Calculated properties

| Compound | Space group | Case | Functional | Total gallium spin population [electrons] | Total germanium spin population [electrons] | Total nitrogen spin population [electrons] | Total oxygen spin population [electrons] |
|---|---|---|---|---|---|---|---|
| β-Ga2O3 | C2/m, no. 12 | pair made of Ga-site Ge and O-site N (Ge_Ga–N_O), charge state +1, S = 1/2, at the Ga site coordinated by 4 O (mean bond length 1.84 Å) and the O site coordinated by 3 Ga (mean bond length 1.87 Å), approximately C1 symmetry | r²SCAN on HSE06 geometries | -0.02 | 0.00 | 0.84 | 0.18 |